orthorhombic ordered TiSi0.5Ge0.5 [Pmmm, No. 47], neutral germanium on the titanium site (Ge(Ti)) (site 2 of 2), 32-atom cell, from the pure elements by PET-OMat-S (machine-learned potential) -> ΔE_f 1.6 eV